Calculated properties

Na3LiH4 (Pm-3m) | r2SCAN+D3(BJ)-ATM (remark: doubtful: the cell and its end members may not have kept one structure) | formation energy referenced to the Fm-3m phases of NaH and LiH: 42.21 meV per atom
tetragonal ordered Na0.5Li0.5H (P4/mmm, tetragonal) | DFT-LDA (remark: doubtful: it includes the strain energy of another functional's geometry) | formation energy referenced to the Fm-3m phases of NaH and LiH: 66.61 meV per atom